Formula & Space group & System & Theory & Isotropic ¹¹B hyperfine coupling constant [MHz] & A$_{dip}$(¹¹B) (A∥ = A$_{iso}$ + 2A_dip) [MHz] & ¹¹B quadrupolar coupling constant C$_{Q}$ [MHz] & Voronoi spin population of the atom [electrons] \\
\hline
h-boron nitride & #194 & silicon–vacancy defect pair (SiB–VB), at the measured lattice, charge -3, spin 1/2, about C1 symmetry, nucleus: B with 4 N at 1.54 to 1.57 Å, 2.94 Å from the atom with the most spin & DD-PBE0 on HSE06 geometries & 24.3 & 3.04 & 0.29 & 0.024 \\